compound, space group, case, method, remark, density of electronic states g(E) within roughly 0.2 eV on either side of the Fermi level [states/eV per atom]
trigonal WZrS3Se, P3m1, -, LDA, -, 0.238
Cd3Bi2, Pn-3m, -, r²SCAN, doubtful, 0.332
Pt3PdGeSi3, Pm, -, r²SCAN, -, 0.234
monoclinic Pb2Ge2Se3Te3, Cm, +3% isotropic strain within the (001) plane, r2SCAN+rVV10, -, 0.527